Calculated properties

Fe$_2$Sr$_2$LiN$_3$ (No. 15), neutral vacancy on the Sr sublattice, 32-atom cell; PBEsol+DMFT; highest long-lived on-site d-electron moment in the paramagnetic (PM) phase: 2.273 μB; largest equal-time local magnetic moment of any d shell: 2.624 μB
Fe3Ga (Pm-3n); PBEsol+DMFT; highest long-lived on-site d-electron moment in the paramagnetic (PM) phase: 1.719 μB; largest equal-time local magnetic moment of any d shell: 2.324 μB
ScMnAlS4 (Imma); PBEsol+DMFT; highest long-lived on-site d-electron moment in the paramagnetic (PM) phase: 4.754 μB; largest equal-time local magnetic moment of any d shell: 4.779 μB
Cu$_7$LaO$_{12}$ (No. 204); PBEsol+DMFT; highest long-lived on-site d-electron moment in the paramagnetic (PM) phase: 0.155 μB; largest equal-time local magnetic moment of any d shell: 0.984 μB
Co$_6$Ir$_2$CuRu$_6$ (No. 8); PBEsol+DMFT (remark: not the ground state); highest long-lived on-site d-electron moment in the paramagnetic (PM) phase: 0.532 μB; largest equal-time local magnetic moment of any d shell: 1.580 μB; QP mass enhancement: 1.571
Al$_3$Rh$_2$ (No. 164); PBEsol+DMFT; highest long-lived on-site d-electron moment in the paramagnetic (PM) phase: 0.034 μB; largest equal-time local magnetic moment of any d shell: 1.094 μB; QP mass enhancement: 1.042
BiNiZr (No. 63), 2D sheet, 1 layer; PBEsol+DMFT; highest long-lived on-site d-electron moment in the paramagnetic (PM) phase: 0.052 μB; largest equal-time local magnetic moment of any d shell: 1.037 μB; QP mass enhancement: 1.080
SrFe2In3 (Cmcm); PBEsol+DMFT (remark: not the ground state); highest long-lived on-site d-electron moment in the paramagnetic (PM) phase: 2.267 μB; largest equal-time local magnetic moment of any d shell: 2.566 μB